fluorinated m-HfO<sub>2</sub>(001) with 7.6 bridging F/nm², F atom (bonded to Hf of the surface; F-surface Hf 2.01 Å) of reacted NF3 (split into NO (with O from the slab, with no bond to the surface) and 3 × F (on Hf)), adsorbed at an areal density of 0.95/nm² by PBEsol ΔSCF on r2SCAN+rVV10 geometries (remark: its lab check passed, but had no case like this; one of several forms of this termination; the surface is metastable, as it has a lower form; other products may be lower) -> E<sub>B</sub>(F 1s) (adsorbate-free surface E<sub>vac</sub> = 0, calibrated to one experimental line) 689.80 eV